With HSE06@PBE, we obtain for a trigonal InBPSb(112̄0) slab in P3m1 (5.9 Å film) an ionization potential of 5.2 eV.

Calculations on cubic PtZrSi in F4̄3m with HSE06@PBE yield a calculated band gap of 1.5 eV.

Calculations on a neutral Ta vacancy defect (Vac_Ta) in a sheet of tantalum disulfide (36-atom cell, Ta-rich) with r2SCAN (remark: doubtful) yield a formation energy of 3.3 eV.

Calculations on a 3R-calcium disilicide(112̄0) slab in R3̄m (9.5 Å film) with vdW-DF yield a surface energy of 1.1 J/m2.

Calculations on a neutral W vacancy in TaWSi4 in Cmmm (36-atom cell, from the pure elements) with MACE-MPA-0 (machine-learned potential) yield a formation energy of 3.2 eV.

Calculations on cubic Al₃YF₁₂ in Im3̄m with MS2 yield a calculated band gap of 7.6 eV.

Calculations on a Te-on-P substitution (Te_P) in trigonal molybdenum phosphide in P3m1 (1 in 18) with r2SCAN yield a density of states within about 0.4 eV of the Fermi level of 0.369 states/eV per atom.

With PET-OMAD-S (machine-learned potential), we obtain for a Mo-on-Nb substitution (Mo_Nb) in tetragonal NbTaHfC₃ in I4mm (1 in 5) a substitution energy of 1.6 eV.

With r2SCAN, we obtain for a neutral Ta vacancy defect (Vac_Ta) in trigonal AlTaTiC in P3̄m1 (32-atom cell) a density of states within about 0.4 eV of the Fermi level of 0.346 states/eV per atom.

Calculations on a fluorite-type titanium hydride(111) slab (5.1 Å film) with PW91 yield a work function of 4.2 eV.

Calculations on Cu substituting for Ni (site 6 of 6) in Ti2TaNi6Pt3 in Pmm2 (16.7% Cu) with LDA yield a lattice constant a of 3.730 Å, a lattice constant b of 3.710 Å, a lattice constant c of 10.92 Å, a mean distance from the doped site to its 12 nearest neighbours of 2.630 Å and a change in volume per atom of 1.135 %.

With rev-vdW-DF2, we obtain for a sheet of WSSe in Cm (2 layers) (remark: doubtful) an ionization potential of 5.3 eV.